Computed values

When trigonal CdO2S2Sr2Zn (P3m1) is calculated with r²SCAN, the Sr-projected mean phonon frequency is 133 cm-1, the Cd-projected mean phonon frequency is 109 cm-1, the Zn-projected mean phonon frequency is 148 cm-1, the O-projected mean phonon frequency is 375 cm-1 and the S-projected mean phonon frequency is 225 cm-1.